DFT results

compound & space group & method & remark & formation energy [eV/atom] \\
\hline
Ag$_2$TiCl$_6$ & R-3 & r²SCAN & - & -1.30 \\
LaIrPt & Imma & GGA-PBEsol & - & -0.87 \\
In$_2$Ga$_2$As$_2$PSb & Cmm2 & HSE & - & -0.32 \\
ScSBr & C2/m & LDA & doubtful: it includes the strain energy of another functional's geometry & -1.93 \\
NbBiO$_5$ & P4/n & LDA & doubtful: it includes the strain energy of another functional's geometry & -1.88 \\
Na$_3$HF$_2$ & Immm & LDA & doubtful: it includes the strain energy of another functional's geometry & -2.01 \\
Li6YLuSb4 & C2/m & WC & doubtful: it includes the strain energy of another functional's geometry & -0.82 \\
Ca$_4$PAsI$_2$ & P2/m & GGA-PBEsol & - & -1.51 \\
Lu$_5$InWO$_{12}$ & P1 & r²SCAN & - & -3.32 \\
Zr$_4$GeC$_2$P & P-6m2 & r²SCAN & - & -1.11 \\
FrCsBaSrF$_6$ & F-43m & PET-MAD-S 1.6 (machine-learned potential) & - & -3.64 \\
Li$_6$PO$_5$Cl & F-43m & RPA@r²SCAN & - & -2.39 \\
Hf$_2$WSb & P4/mmm & GGA-PBEsol & - & -0.21 \\
Sc3C2 & R-3m & SCAN & doubtful: it includes the strain energy of another functional's geometry & -0.61 \\
Ag$_3$AuIn$_8$ & Pm-3m & r²SCAN & - & -0.12 \\
Y3ScO & Pm-3m & LDA & - & -1.31 \\
Pt$_2$CuGe & Cmmm & HSE & doubtful: it includes the strain energy of another functional's geometry & -0.33 \\
Ga$_5$NAs$_4$ & R3m & PET-OMAD-S (machine-learned potential) & - & -0.18 \\
CsSnFBr$_2$ & P2$_1$/m & GGA-PBEsol & - & -1.76 \\
Sr$_2$InRh$_3$O$_8$ & R3m & LDA & doubtful: it includes the strain energy of another functional's geometry & -1.76 \\
LaLuNSeF & C2/m & GGA-PBEsol & - & -2.34 \\
Y$_3$IrZn$_2$ & P4/mmm & BEEF-vdW & - & -0.56 \\
Sc$_3$Tl$_2$InTe$_6$ & C2/m & PET-OMat-S (machine-learned potential) & - & -0.91 \\
ordered In$_2$Se$_{1.5}$S$_{1.5}$ & Cm & PET-MAD-S 1.6+D3(BJ) (machine-learned potential) & - & -0.75 \\